Computed values

Task: estimate the PBEsol result for TaIrCoAl in P4mm.
Answer: lowest optical-branch frequency at the BZ center (negative for an imaginary mode) 122.1 cm^-1

Task: estimate the MACE-MPA-0 (machine-learned potential) result for PbGe5 in P3m1.
Answer: lowest optical-branch frequency at the BZ center (negative for an imaginary mode) 39.05 cm^-1

Task: estimate the SevenNet-l3i5 (machine-learned potential) result for Zr2Ta3NbN6 in P-6m2.
Answer: lowest optical-branch frequency at the BZ center (negative for an imaginary mode) 64.29 cm^-1

Task: estimate the r²SCAN result for cesium silver bismuth chloride double perovskite in Fm-3m.
Answer: lowest optical-branch frequency at the BZ center (negative for an imaginary mode) 14.60 cm^-1

Q: What does PET-OMAD-S+D3(BJ) (machine-learned potential) give for Ga5Al3Se8 in P3m1?
A: The lowest optical-branch frequency at the BZ center (negative for an imaginary mode) is 15.59 cm^-1.

Task: estimate the GFN1-xTB (tight binding) result for ordered AlAs0.25P0.75 in P-43m (+0.75% biaxial strain in the (111) plane).
Answer: lowest optical-branch frequency at the BZ center (negative for an imaginary mode) 98.88 cm^-1

Q: What does SevenNet-l3i5+D3(BJ) (machine-learned potential) give for InAlS3 in Cm?
A: The lowest optical-branch frequency at the BZ center (negative for an imaginary mode) is 48.45 cm^-1.

Q: What does PBEsol give for rhombohedral antimony (at 4.5 GPa)?
A: The lowest optical-branch frequency at the BZ center (negative for an imaginary mode) is 70.69 cm^-1.

Q: What does PBE give for B1 lanthanum phosphide (-2.4% biaxial strain in the (001) plane)?
A: The lowest optical-branch frequency at the BZ center (negative for an imaginary mode) is 128.7 cm^-1.

Task: estimate the PET-OMat-S (machine-learned potential) result for HfZr5N6 in P-6m2.
Answer: lowest optical-branch frequency at the BZ center (negative for an imaginary mode) 69.41 cm^-1

Q: What does PBE give for Y2PtZn in P4/mmm (+0.5% biaxial strain in the (001) plane)?
A: The lowest optical-branch frequency at the BZ center (negative for an imaginary mode) is 80.28 cm^-1.

Q: What does PBEsol give for KTaO3 in Pm-3m (+2.4% biaxial strain in the (111) plane) (remark: doubtful)?
A: The lowest optical-branch frequency at the BZ center (negative for an imaginary mode) is -90.83 cm^-1.

Task: estimate the PET-OMAD-S (machine-learned potential) result for Cu3Zn3P4 in P-43m.
Answer: lowest optical-branch frequency at the BZ center (negative for an imaginary mode) 61.36 cm^-1

Task: estimate the PBE result for a sheet of ordered PtS0.5Te0.5.
Answer: lowest optical-branch frequency at the BZ center (negative for an imaginary mode) 94.38 cm^-1

Q: What does PET-OMat-S (machine-learned potential) give for barium iron tantalate (Ba2FeTaO6) in P4/mmm?
A: The lowest optical-branch frequency at the BZ center (negative for an imaginary mode) is 57.33 cm^-1.

Q: What does PBEsol give for LiNa2CuS2 in P-6m2?
A: The lowest optical-branch frequency at the BZ center (negative for an imaginary mode) is 88.05 cm^-1.

Q: What does PBEsol give for aluminum nitride (AlN) in P63mc (on the lattice of NbN)?
A: The lowest optical-branch frequency at the BZ center (negative for an imaginary mode) is 143.6 cm^-1.

Q: What does LDA give for GeSi7 in Pmm2 (+3% shear strain between [100] and [010])?
A: The lowest optical-branch frequency at the BZ center (negative for an imaginary mode) is 108.8 cm^-1.

Q: What does PBE give for ordered ZnSe0.5Te0.5 in P3m1?
A: The lowest optical-branch frequency at the BZ center (negative for an imaginary mode) is 44.32 cm^-1.

Q: What does SevenNet-l3i5 (machine-learned potential) give for NaAuH2O2 in Pm (remark: doubtful: it relaxed to a cell whose proportions differ from the given one's by over 8%)?
A: The lowest optical-branch frequency at the BZ center (negative for an imaginary mode) is -110.5 cm^-1.

Q: What does PBEsol give for ReNiBi in F-43m (remark: doubtful: differences from other cells or methods may come from unequal k-meshes, smearings or other settings)?
A: The lowest optical-branch frequency at the BZ center (negative for an imaginary mode) is 110.1 cm^-1.

Task: estimate the PBEsol result for delafossite CuYO2 in R-3m.
Answer: lowest optical-branch frequency at the BZ center (negative for an imaginary mode) 121.3 cm^-1

Q: What does optB88-vdW give for CaSnO2 in P4mm?
A: The lowest optical-branch frequency at the BZ center (negative for an imaginary mode) is 148.4 cm^-1.

Q: What does PBE give for wurtzite magnesium sulfide in P63mc?
A: The lowest optical-branch frequency at the BZ center (negative for an imaginary mode) is 89.24 cm^-1.